Computed values

CH2CHCH2O/Rh(111)
functional: rev-vdW-DF2
shortest bond from adsorbate C to surface Rh: 2.16 Å
shortest bond from adsorbate O to surface Rh: 2.10 Å
longest C-H bond length within the adsorbate: 1.10 Å
longest C-C bond length within the adsorbate: 1.51 Å
C-O bond length within the adsorbate: 1.44 Å